Calculated properties

r2SCAN+rVV10 run on orthorhombic CuIn3Sb2Te2 (space group Cmm2, No. 35) finished: enthalpy of formation = -0.24 eV/atom